a (101)-oriented tetragonal HfO2 surface in P42/nmc, tetragonal was studied in r2SCAN, where its ionization potential equals 7.29 eV.

Within r2SCAN, a (100)-oriented cubic antiperovskite Mg3SbN surface is found to have an ionization potential of 4.82 eV.

Within r2SCAN+rVV10, a (112)-oriented tetragonal Ga2GeSe surface in P-4m2, tetragonal is found to have an ionization potential of 5.10 eV.

Within r2SCAN, a (100)-oriented monoclinic In2GeS4 surface in C2/m, monoclinic is found to have an ionization potential of 5.45 eV.

a (100)-oriented monoclinic BiInSe3 surface in P21/m, monoclinic was studied in r2SCAN+rVV10, where its ionization potential equals 5.91 eV.

a (102)-oriented tetragonal CuBe2GaTe4 surface in I-42m, tetragonal was studied in r2SCAN+rVV10, where its ionization potential equals 5.12 eV.

Within r2SCAN, the (021) surface of SrCa3O4 in Cmmm is found to have an ionization potential of 4.02 eV.

The (110) surface of Cs2NaBiBr6 in Fm-3m was studied in r2SCAN+rVV10, where its ionization potential equals 6.42 eV.